## the reactant complex of the gas-phase protolysis HfI4 + (CH3)2NNH2 → Hf(CH3N(CH3)NH)I3 + HI, singlet
ωB97X-D3(BJ) results
Hf–I separation for the bond that undergoes scission in the reaction: 2.75 Å
Mayer bond order of the Hf–I bond broken in the reaction: 0.98
H–N separation for the bond that undergoes scission in the reaction: 1.02 Å
Mayer bond order of the H–N bond broken in the reaction: 0.94
Hf–N distance (bond formed in the reaction): 2.35 Å
Mayer bond index of the Hf-N bond that the reaction creates: 0.73

## protonolysis reaction HfH3I(g) + H2(g) → HfH4(g) + HI(g)
ωB97X-D3(BJ) results
Hf–I interatomic distance for the bond that reacts in the first reactant: 2.66 Å
Mayer bond index for the Hf-I bond that reacts in the first reactant: 1.17
Hirshfeld partial charge on the Hf atom of the first reactant: 0.66 e
reacting H–H bond distance in reactant 2: 0.76 Å
MBO(H–H) for the reacting bond in the second reactant: 1.00